Calculations on a neutral Se vacancy (next to 3 Mo) in TaMoSe4 [P-6m2] (under -0.75% of biaxial strain in the (0001) plane, 24-atom cell, from the pure elements) with optB88-vdW (remark: doubtful: it includes the strain energy of another functional's geometry) yield an E_form of 2.91 eV.

With DFT (PBE), we obtain for K3AgH2N2 [R3m, No. 160] an enthalpy of formation of 0.16 eV atom⁻¹.